DFT results

Ni3Sn4 [#12], dilute-limit Cu incorporation by r²SCAN (remark: it replaces Ni; with a chemical potential of -0.42 eV for the replaced atom) => ΔH_sol (elemental solute reference) 0.06 eV
filled skutterudite LaFe4P12, (211) slab, P-terminated, with FeP2 (out of Fe2P2) and P beneath by r²SCAN => work function Φ 4.70 eV
hexagonal Y2O2S [P-3m1], Mg on Y's site by r2SCAN with HSE06 band edges (remark: further charges may be stable) => (-1/0) thermodynamic transition level above the valence band edge 0.51 eV, (-1/0) thermodynamic transition level below the conduction band edge 3.63 eV
RbH2PO3 [#14], interstitial Li, μi fixed by the host's decomposition phases by r2SCAN with HSE06 band edges (remark: further charges may be stable) => E_form at the VBM (q = +1) -2.91 eV
Rh2CuGe [#225], (111) slab, terminated by half a plane of Ge, with Rh beneath by r²SCAN => work function Φ 4.74 eV
BiB3O6 [#29], Bi vacancy by r2SCAN with HSE06 band edges (remark: further charges may be stable) => number of unpaired electrons (q = +2) 1, number of unpaired electrons (q = +1) 2, number of unpaired electrons (q = -2) 1, number of unpaired electrons (q = -3) 0.00
Nb3SBr7 [#156], Nb vacancy, optimal growth conditions for forming the defect by r2SCAN+rVV10 with HSE06 band edges (remark: further charges may be stable) => formation energy for EF in the middle of the band gap 1.93 eV
Hf3ZrO8 [#1], self-trapped hole polaron by r²SCAN => trapping energy 0.54 eV, energy level above the valence band maximum 1.57 eV, lattice distortion energy 1.03 eV, hopping barrier 0.26 eV
C14H10Br2Cu2N4 [#15], O dopant on a N site, Wyckoff site 8f, x = 0.07, y = 0.27, z = 0.09, chemical potentials fixed by the decomposition phases by r2SCAN+rVV10 with HSE06 band edges (remark: further charges may be stable) => E_form at the VBM (q = 0) 2.07 eV
Au3In0.5Sc0.5 [#59], random-alloy phase by r²SCAN => ΔE_mix 6.1 meV/atom, regular-solution interaction parameter 0.097 eV per shared site, ρ_calc 15.33 g/cm^3, departure of the cell volume from Vegard's law (positive if larger) 0.0 %
Ag2PdF6 [#136], (101) slab, AgF-terminated, with F beneath by r²SCAN => average surface stress (fxx + fyy)/2 (positive in tension) 0.0 N/m
CdZn3Se4 [Amm2], interstitial Zn, in the growth that favours it most by r2SCAN+rVV10 with HSE06 band edges (remark: further charges may be stable) => E_form at the VBM (q = +2) -0.66 eV, E_form at the VBM (q = 0) 3.19 eV